{"formula": "Ba2AgAuAs2", "sg": "P-6m2", "case": "(11-20) surface, 6.8 Å film", "xc": "HSE06", "ionization potential [eV]": 3.9}